Within r2SCAN+rVV10, BaZnSb2 (I4/mmm, #139) is found to have a volume of 30 A^3/atom.